Task: estimate the DFT-r2SCAN result for LaHo2Si4 (space group Immm).
Answer: modulus of rigidity (G) 65 GPa and Young's modulus of elasticity 158 GPa

Task: estimate the DFT (LDA) result for Ti3NbAl2C2 (space group P3m1).
Answer: modulus of rigidity (G) 125 GPa and Young's modulus of elasticity 300 GPa

Task: estimate the DFT-r2SCAN result for PdAu6Zn2 (space group P42/mnm).
Answer: modulus of rigidity (G) 17 GPa and Young's modulus of elasticity 50 GPa

Task: estimate the DFT-r2SCAN result for NaIr2O6 (space group P-31m).
Answer: modulus of rigidity (G) 29 GPa and Young's modulus of elasticity 76 GPa

Task: estimate the DFT-r2SCAN result for ordered In0.75Ga1.25O3 (space group Cm).
Answer: modulus of rigidity (G) 62 GPa and Young's modulus of elasticity 165 GPa

Task: estimate the DFT-r2SCAN result for MoTc2B (space group Cmcm).
Answer: modulus of rigidity (G) 167 GPa and Young's modulus of elasticity 429 GPa

Task: estimate the DFT-r2SCAN result for NbPd6Ag (space group P4/mmm).
Answer: modulus of rigidity (G) 63 GPa and Young's modulus of elasticity 168 GPa

Q: What does DFT-r2SCAN give for Ti2NiAl3 (space group P6_3/mmc)?
A: The modulus of rigidity (G) is 101 GPa and the Young's modulus of elasticity is 243 GPa.